First-principles data

With r²SCAN, we obtain for NiCo [Pm-3m] a calculated bandgap of 0.0 eV.
With DD-r2SCANH, we obtain for Bi2Ge2O7 [Fd-3m] (uniaxial strain ∥ [001]: +2.4%) a calculated bandgap of 4.1 eV.
Calculations on AgAl2S4 [P-42m] with AM05 yield an atomic volume of 22 Å³/atom.
Calculations on KVS2 [R3m] with GGA-PBEsol yield a total magnetic moment per atom of 0.5 μB per atom.
Calculations on BiGaWO6 [P312] with DFT-LDA yield a formation energy from the elements of -2.1 eV/atom.
Calculations on PbFBr [Cmcm] (P21/m before relaxation) with DFT-LDA (remark: doubtful: it includes the strain energy of another functional's geometry) yield a ΔE (vs. Cmcm phase) of -0.11 meV per atom.
With WC, we obtain for V2Cu3Pd3 [Fmmm] a total magnetic moment per atom of 0.7 μB per atom.
With r2SCAN+rVV10, we obtain for FeCu7 [Fm-3m] (remark: not the ground state) a calculated bandgap of 0.0 eV.
Calculations on RbCuCoTe2 [I-4m2] with MACE-MPA-0 (machine-learned potential) yield an elastic constant C44 of 12.20 GPa, a VRH Poisson's ratio of 0.254, a polycrystalline longitudinal sound velocity of 2.622 km s⁻¹, an aggregate shear-wave velocity VS of 1.505 km s⁻¹ and a Debye temperature from elastic constants of 164.4 K.
With HSE, we obtain for Na3Ba3P2Bi [P-62m] (under an applied pressure of 3 GPa) a cell length a of 7.910 Å, a c lattice constant of 4.723 Å, a crystal density of 4.879 g/cm3, an average nearest-neighbour interatomic distance of 3.117 Å and a ⟨d⟩ from the P site to its 9 NNs of 3.214 Å.
Calculations on FeV2InN [P4/mmm] with PET-OMat-S (machine-learned potential) (remark: without LO-TO splitting) yield an ω_max(Γ) of 586 cm^-1.
Calculations on ErCu2As2 [P-3m1] with HSE yield a calculated bandgap of 0.0 eV.